Calculated properties

SevenNet-l3i5 (machine-learned potential) gives Cd2SnSiP4 (space group I-4) a shear modulus (Hill average) of 23.78 GPa, a Young's modulus (Hill average) of 62.69 GPa, an elastic constant C11 of 80.01 GPa, an elastic constant C12 of 47.27 GPa, an elastic constant C13 of 46.74 GPa and an elastic constant C33 of 75.28 GPa. DFT-r2SCAN predicts that Ca₂PdNi₃As₄ (space group No. 115) has a lattice constant a of 4.178 Å and a lattice constant c of 9.642 Å.